DFT results

We ran DFT (r2SCAN) on ZnGaON (space group Pca21) and found that its highest polar LO phonon frequency is 716 1/cm. We ran DFT (r2SCAN) on BiYCaSrO6 (space group P-1) and found that its Sr rms displacement from equilibrium along a, ⟨u_a²⟩^(1/2), at 298 K is 0.083 Å, its square root of the b-axis mean-square displacement of Sr at 298 K is 0.081 Å, its u_rms,∥c(Sr, 298 K) is 0.082 Å, its Ca rms displacement from equilibrium along a, ⟨u_a²⟩^(1/2), at 298 K is 0.095 Å, its square root of the b-axis mean-square displacement of Ca at 298 K is 0.089 Å and its u_rms,∥c(Ca, 298 K) is 0.123 Å. When Y5C (space group R-3m) is calculated with DFT (r2SCAN), the cell volume per atom is 29 Å^3/atom. When CuAgBa4O6 (space group Cmcm) (at 300 kelvin) is calculated with DFT (r2SCAN), the lattice thermal conductivity along the a axis within a single 100 nm grain is 2.5 W/m-K, the b-axis lattice thermal conductivity of a single 100 nm grain is 2.3 W/m-K and the κ_L ∥ c (within one 100 nm grain) is 2.2 W/m-K.